1. gas-phase dissociative electron attachment e⁻ + PCl2(NHtBu) → PCl2 + NHtBu⁻: B2GP-PLYP-D3(BJ)//ωB97X-D3(BJ) (remark: not checked against measurements) Eth (thermochemical, 0 K) 2.56 eV